DFT results

Mo(110) with one threefold-site O atom per two top-layer Mo atoms (2×1 periodicity), surface Mo atom (bonded to 2 O and 10 Mo, and to O of the adsorbate; 1.1 Å below the adsorbate-free surface's top heavy atom) beside intact adsorbed EtOH, θ = 0.89 nm⁻² / PBEsol ΔSCF on r2SCAN+rVV10 geometries / Mo 3d5/2 binding energy (referenced to the Fermi level, calibrated to one measured line): 228.33 eV / XPS chemical shift of Mo 3d5/2 from the substrate component: 0.43 eV